crystal  symmetry  case  functional  result
BaCuPS4  I-4  (100) surface, 10.1 Å film  r2SCAN  ionization potential 5.08 eV
FeIrPt6  I4/mmm  -  LDA  calculated band gap 0.00 eV